Calculated properties

PdMg2 in No. 225
functional: PBEsol
density of electronic states g(E) within roughly 0.2 eV on either side of the Fermi level: 0.322 states/eV per atom
Fermi-surface average of vF: 10.06 10⁵ m/s

KNbS3 in No. 160
functional: PBE
V/N: 24.1 A^3/atom